Calculated properties

cubic PbAuY in F-43m, no. 216, (110) surface, film thickness 7.1 Å by DFT-r2SCAN → work function 4.11 eV
orthorhombic Cu<sub>4</sub>Pt in Immm, no. 71, (001) surface, film thickness 13.0 Å by DFT-r2SCAN → density of states within about 0.2 eV of the Fermi level 0.380 states/eV per atom
monoclinic BiSb<sub>3</sub>Se<sub>3</sub>Te<sub>3</sub> in Cm, no. 8, neutral native Se interstitial (Se<sub>i</sub>), 30 atoms per supercell, pure elements as reference by PBEsol+D3(BJ) (remark: doubtful: it includes the strain energy of another functional's geometry) → formation energy 1.41 eV
Sc3In2N5 in C2/m, neutral N vacancy (next to 4 In and 2 Sc), 30-atom cell, from the pure elements by SCAN (remark: doubtful: it includes the strain energy of another functional's geometry) → formation energy 2.56 eV
tetragonal ordered Hf<sub>0.5</sub>Zr<sub>0.25</sub>Ti<sub>0.25</sub>O<sub>2</sub> in I-42m, no. 121, neutral O monovacancy (VO) (4-fold site), 24 atoms per supercell, pure elements as reference by DFT-PBE → formation energy 5.54 eV
orthorhombic CrOCl (chromium(III) oxide chloride) in Pmmn, no. 59, freestanding sheet, number of layers: 1 by rev-vdW-DF2 → electron affinity 5.15 eV
rhombohedral Be<sub>2</sub>CsBO<sub>3</sub>F<sub>2</sub> in R32, no. 155, neutral native Cs interstitial (Cs<sub>i</sub>), 36 atoms per supercell, pure elements as reference by DFT-r2SCAN (remark: doubtful: it includes the strain energy of another functional's geometry) → formation energy 2.93 eV
VW2N3 in Amm2 by PET-OMat-S (machine-learned potential) → lowest optical phonon at the zone centre (negative if imaginary) 109.6 cm⁻¹
Ti in Im-3m by DFT-PBE → density of states within about 0.4 eV of the Fermi level 2.286 states/eV per atom
tetragonal GaZn<sub>2</sub>CuS<sub>4</sub> in I-42m, no. 121 by WC → calculated widest gap near the Fermi level 1.533 eV, calculated gap between filled and empty levels 1.533 eV
zinc-blende GaP in F-43m, (110) surface, 5.8 Å film by PBE+D4 (remark: doubtful: it includes the strain energy of another functional's geometry) → surface energy 1.12 J/m2; vs experiment: surface energy 1.9 J/m² (zinc-blende, (110) face)
monoclinic ordered Ag<sub>2</sub>Se<sub>0.5</sub>Te<sub>0.5</sub> in Pc, no. 7, (010) surface, film thickness 4.3 Å by SCAN → ionization energy 5.24 eV
trigonal TaHfTe<sub>4</sub> in P-3m1, no. 164, Bi replacing Hf (BiHf), 1 of 4 replaced by MACE-MPA-0 (machine-learned potential) (remark: doubtful: it includes the strain energy of another functional's geometry) → substitution energy 2.97 eV
orthorhombic ordered Zn<sub>0.25</sub>Cd<sub>0.75</sub>Te<sub>0.5</sub>Se<sub>0.5</sub> in Cmm2, no. 35 by DFT-PBEsol → volume 29.2 Å³/atom
MoSeTe in Cm by DFT-r2SCAN (remark: doubtful: it includes the strain energy of another functional's geometry) → formation energy -0.52 eV/atom
Pb2STe in R-3m by DFT-HSE06 → calculated band gap 0.89 eV